Q: What does B3LYP-D4/C-PCM give for the first Si-N cleavage intermediate (silicon nitride cluster model Si(NH₂)₃-NHSi(NH₂)₃, etching species HF₂⁻, aqueous) (3 further explicit waters, etchant at 1 mol/L, associative path; at this point: adduct)?
A: The distance between the central Si and the leaving N is 1.748 Å, the Si–F bond distance (new bond) is 1.747 Å and the entering group–reaction centre–leaving group bond angle is 92 °.

Task: estimate the r2SCAN+rVV10 result for the reaction O-H* + O-Si(SiCl3)Cl2* → (O)2Si(SiCl3)Cl* + HCl (later ligand exchange; following O-H* + Si2Cl6 → O-Si(SiCl3)Cl2* + HCl; the grafted Si is bonded to one O of the surface; SiCl3 = trichlorosilyl) on Si(100)-(2×1) with 0.5 ML OH and 0.5 ML H, one of each per dimer, every OH on the same side of the dimer row (1.18 nm² slab cell) (remark: may be largely strain).
Answer: ΔE_ZPE of the reaction, with the products at infinite separation -0.11 eV

Q: What does DD-RSH-CAM give for Feᵢ in alpha-gallium(III) nitride (remark: a lower state may be missing; this method missed its lab check on levels)?
A: The zero-phonon line (ZPL) for hole capture at q = +1 is 2.70 eV, the Franck–Condon shift for hole capture at charge +1 is 0.59 eV, the ⟨ħω⟩ (h⁺ capture, initial q = +1) is 78 meV, the lower-bound estimate of the Huang–Rhys parameter S for hole trapping in charge state +1 is 7.5, the classical activation barrier to radiationless hole capture at a centre of charge +1 is 1.89 eV and the peak emission energy Eem for hole capture at charge +1 (if radiative) is 2.11 eV.

Q: What does transition-state theory on r2SCAN+rVV10 give for a single Mo adatom on Ag(110) (remark: this method missed its lab check on barriers; the adatom is metastable, as it's lower once it enters or rearranges the surface; the prefactor is assumed, and may be tenfold off)?
A: The rate constant kex(25 °C) per path for exchange with a surface atom is 1.1e+09 s⁻¹, the rate constant kex(100 °C) per path for exchange with a surface atom is 5.6e+09 s⁻¹, the rate constant kex(250 °C) per path for exchange with a surface atom is 3.5e+10 s⁻¹ and the rate constant kex(400 °C) per path for exchange with a surface atom is 9.6e+10 s⁻¹.

Q: What does scalar-relativistic LDA give for the Li–Cu pair (neutral atoms, isolated) (collision treated classically, repulsive wall only, lowest state found, as a function of relative translational energy) (remark: not checked against measurements)?
A: The transport cross-section σtr at E = 100 eV is 1.46 Å², the transport cross-section σtr at E = 300 eV is 0.751 Å², the transport cross-section σtr at E = 1000 eV is 0.307 Å² and the transport cross-section σtr at E = 3000 eV is 0.119 Å².

Task: estimate the r2SCAN + T-matrix and Boltzmann transport result for Li_C in 4H-silicon carbide (4H phase, Li displaced from the quasi-cubic C site into an interstitial-vacancy-like geometry, +3 charge state, 1×10²⁰ defects per cm³, without phonon-electron scattering, isotropic average) (remark: this method missed its lab check on dopants that give free carriers; the defect's scattering is probably a little low).
Answer: reduction in lattice thermal conductivity at 300 K 61 % and increase in thermal resistivity at 300 K 3.6 m K/kW

Q: What does HSE06+rVV10 on r2SCAN+rVV10 geometries give for Ta/1H-WSe₂ free-standing monolayer with a four-Se vacancy cluster made of two adjacent empty columns (one Ta atom) (remark: the same calculation in r2SCAN+rVV10 missed its lab check)?
A: The binding strength at the deepest site, measured from the isolated atom (positive if bound) is 7.41 eV, the penetration transition-state energy vs. free atom is -6.11 eV, the energy of the most strongly bound site measured from the adatom state on the pristine sheet is -5.56 eV and the energy relative to an adatom on the pristine sheet at the transition state for passing through is -4.26 eV.

Task: estimate the B2GP-PLYP-D3(BJ)//ωB97X-D3(BJ) result for the gas-phase DEA channel Y(SiH₃)Cl₂ + e⁻ → YCl₂⁻ + SiH₃ (remark: not checked against measurements).
Answer: 0 K thermochemical threshold energy 0.86 eV

Task: estimate the DFT-r2SCAN result for the (404̄5)[12̄10] symmetric tilt grain boundary of hcp Ru.
Answer: shortest Ru–Ru interatomic distance 2.33 Å

Task: estimate the a collision-limit estimate on PBE0-D3(BJ) result for the gas-phase reaction Ta(SiH3)F4 → TaF4 + SiH3 (remark: not checked against measurements).
Answer: upper limit of log10 k∞ (k∞ in s⁻¹) at 200 °C -5.8, upper limit of log10 k∞ (k∞ in s⁻¹) at 300 °C -1.6 and upper limit of log10 k∞ (k∞ in s⁻¹) at 400 °C 1.3

Q: What does r2SCAN+rVV10//rev-vdW-DF2 give for the reaction Al(iPr-amd)* → Al* + iPr-amd* on Al/Ni-terminated NiAl(110) (iPr-amd: N,N'-diisopropylacetamidinate) (remark: this method puts whole depositions too far uphill)?
A: The reaction energy relative to isolated adsorbed species, without coadsorbate interactions is 1.51 eV.

Task: estimate the PBEsol on r2SCAN geometries result for Ni_Ta in tantalum hemicarbide (Ta₂C) in P3̄m1, no. 164 (rich conditions defined by equilibrium with the elemental solids or by vacancy formation energies falling to zero, other intermetallic or compound phases disregarded) (remark: not checked against measurements).
Answer: defect formation energy of dissolved Ni, Ta-rich chemical potentials, bulk Ni reference 2.77 eV and defect formation energy of dissolved Ni, C-rich chemical potentials, bulk Ni reference 1.77 eV

Task: estimate the r2SCAN+rVV10 result for Pca2₁ ZrO₂ with 6.25% Ga on cation sites, compensated by vacancies on 1.56% of O sites (film orientation (001), biaxial strain 0%, alloy model: one Zr₃₀Ga₂O₆₃ SQS, domain state: single, tensor axes: 1 = long axis, 3 = P direction from the fluorite reference) (remark: not checked against measurements).
Answer: elastic constant C11 321 GPa, elastic constant C22 380 GPa, elastic constant C33 388 GPa, elastic constant C23 130 GPa, elastic constant C13 101 GPa and elastic constant C12 128 GPa

Task: estimate the HSE06 on r2SCAN+rVV10 geometries result for layered hexagonal (held flat) Al0.67Sc0.33N with Y on 8.33% of the cation sites (clamped to the wurtzite phase's (0001) plane at +1% biaxial strain, one quasi-random Al28Sc16Y4N48 cell) (remark: this method missed its lab check).
Answer: calculated Eg (counting any defect levels) 2.19 eV

Q: What does rev-vdW-DF2 give for the Rh(CH₃)(CO)₂ adsorbate on Rh(211)?
A: The net Bader charge of the adsorbate is -0.38 e, the work function shift on adsorption at 1 adsorbate per 1.07 nm² is 0.25 eV and the highest harmonic vibrational frequency of the adsorbate is 3001 cm-1.

Task: estimate the rev-vdW-DF2 on r2SCAN+rVV10 geometries result for the reaction Si-O + HF → Si-F + H-O of one molecule with one Si-O bond in Si₄₀O₄₀N₁₈C₁₀H₁₄ model of amorphous SiOCN with 11 at.% hydrogen (at the bond with the most stable TS found) (remark: barely checked against measurements; the glass is a bond-switching model; probably about 0.2 eV too low, to judge by coupled cluster on molecules).
Answer: energy barrier relative to the most stable pre-reaction complex at the bond 0.71 eV

Q: What does r2SCAN+rVV10 give for wurtzite AlN alloyed with Y at 50% of the cation sites (fully relaxed, single Al₂₄Y₂₄N₄₈ SQS, single domain) (remark: not checked against measurements)?
A: The elastic constant C11 is 207 GPa, the elastic constant C12 is 129 GPa, the elastic constant C13 is 115 GPa, the elastic constant C33 is 174 GPa and the elastic constant C44 is 76 GPa.

Task: estimate the transition-state theory on ωB97M-V//r2SCAN+rVV10 with a CCSD(T) cluster correction result for the reaction H* + H* → H2(g) (recombinative desorption) at the two atoms of one dimer (Si-H and Si-H) on H:Si₀.₇₅Ge₀.₂₅(001)-2×1 (2.41 nm² slab cell) (remark: r2SCAN+rVV10 missed its lab check on barriers; one random arrangement of the alloy).
Answer: log₁₀ of the first-order rate constant for barrier crossing at 400 °C, in s⁻¹ -8.0, log₁₀ of the first-order rate constant for barrier crossing at 600 °C, in s⁻¹ -3.1, log₁₀ of the first-order rate constant for barrier crossing at 800 °C, in s⁻¹ 0.0 and log₁₀ of the first-order rate constant for barrier crossing at 1000 °C, in s⁻¹ 2.2

Task: estimate the r2SCAN+rVV10 on rescaled rev-vdW-DF2 geometries result for I in place of one Ti atom in the top plane of the Si/Ti-terminated C54-TiSi2(131) surface (iodine atom shifts off its nominal site on relaxing, crystal axes a < b < c) (remark: the same calculation in rev-vdW-DF2 missed its lab check on pure metals; metastable, as the impurity lies lower away from the site; reference state: metastable, as a structure with a displaced host atom lies lower).
Answer: impurity segregation energy, E(this site) − E(same site type 4.6 Å deep) -6.52 eV

Q: What does r2SCAN + spin-orbit coupling + Boltzmann transport with a constant mean free path give for Pd5SnSi in P4/mmm (r2SCAN structure) (remark: not checked against measurements)?
A: The three-axis-averaged transverse orbital Δρ/ρ(0) at Bℓ = 100 T nm (ℓ the mean free path) is 2.6 %, the three-axis-averaged transverse orbital Δρ/ρ(0) at Bℓ = 1000 T nm (ℓ the mean free path) is 61 %, the orbital magnetoresistance with field parallel to current (average of three axes, B times mean free path = 100 T nm) is 0.69 % and the orbital magnetoresistance with field parallel to current (average of three axes, B times mean free path = 1000 T nm) is 17 %.

Task: estimate the DFT-r2SCAN result for an In atom (neighbours O at 2.12, 2.16, 2.20 and 2.27 Å; nearest metal Ga at 3.18 Å; 2.02 Å from the defect) with the most spin in its sphere at an O vacancy (charge +1; the missing O was bonded to 2 In and 1 Ga; nearest metals In at 2.0 Å, In at 2.1 Å, Ga at 2.8 Å, Zn at 3.7 Å and Ga at 3.8 Å) in a-InGaZnO (In:Ga:Zn = 2:1:1) (remark: not checked against measurements; a learned potential made the glass; this method's Ga and In couplings were 30 to 70% too small in two measured radicals; the isotropic part lacks core polarization; this form is never the stable one in HSE06).
Answer: Fermi contact term for ¹¹⁵In 4032 MHz, A_min(¹¹⁵In) (hyperfine principal value of smallest magnitude) 3942 MHz, ¹¹⁵In A-tensor principal value (middle by absolute value) 3946 MHz and largest-magnitude eigenvalue of the In-115 hyperfine matrix 4210 MHz

Q: What does DFT-HSE06 give for ZrO₂, tetragonal, S.G. P42/nmc, cation sites 9.38% Y and 9.38% V (fully relaxed Zr₂₆Y₃V₃O₆₄ supercell, one special quasi-random structure) (remark: the same calculation in r2SCAN+rVV10 missed its lab check)?
A: The mean static relative permittivity at constant strain is 37.3, the smallest principal static relative permittivity, strain-clamped is 25.0, the intermediate principal static κ at fixed strain is 38.3 and the largest principal low-frequency dielectric constant, clamped (fixed strain) is 48.6.

Task: estimate the RPBE-D3//r2SCAN+rVV10 result for WCl₅ on amorphous InGaZnO₄ with 6.9 OH/nm² (undissociated, 0.86 molecules/nm²) (remark: not checked against measurements; one small patch, and a learned potential made the glass; the surface is metastable, as it has a lower form; a bond of the surface opens).
Answer: adsorption energy E_ads (negative = exothermic) -2.90 eV

Q: What does unimolecular rate theory on ωB97M-V//PBE0-D3(BJ) give for gaseous CH3NC(CH3)NCO (10 Pa in 100 Pa of N2) (remark: this method missed its lab check on main-group rates; faster routes may be missing)?
A: The log10 of the total rate of unimolecular breakdown in one step, in s⁻¹, at 100 °C is -11.6, the log10 of the total rate of unimolecular breakdown in one step, in s⁻¹, at 200 °C is -6.2, the log10 of the total rate of unimolecular breakdown in one step, in s⁻¹, at 300 °C is -2.6, the log10 of the total rate of unimolecular breakdown in one step, in s⁻¹, at 400 °C is -0.1 and the temperature for a total one-step unimolecular decomposition rate of 0.01 s⁻¹ is 320 °C.